Calculations on BaCaZn (C2/m) with WC (remark: doubtful: it relaxed to a cell whose proportions differ from the given one's by over 8%) yield a formation energy of -0.06 eV per atom.
Calculations on TiVGe (Pnma, no. 62) with r²SCAN yield a formation energy of -0.62 eV per atom.
Calculations on NbV5C4 (P4/m, no. 83) with RPA@r2SCAN yield a formation energy of -0.28 eV per atom.
Calculations on Ta2WB6 (R-3m, no. 166) with LDA yield a formation energy of -0.57 eV per atom.
With BEEF-vdW, we obtain for vanadium digermanide (VGe2) (P6222, no. 180) (remark: doubtful: it includes the strain energy of another functional's geometry) a formation energy of -0.11 eV per atom.
With HSE06, we obtain for Ta4Ir5 (I4/mmm, no. 139) (remark: doubtful: the cell's symmetry or starting geometry may have kept it from a lower structure) a formation energy of -0.74 eV per atom.
Calculations on MoWSb3 (Cm) with SCAN (remark: doubtful: it includes the strain energy of another functional's geometry) yield a formation energy of 0.17 eV per atom.
Calculations on Rb2TeCl6 (I4/m) with r²SCAN yield a formation energy of -1.48 eV per atom. In the lab, Rb2TeCl6 (Fm-3m) shows a formation enthalpy of -1237 kJ/mol (single crystal, 298 K).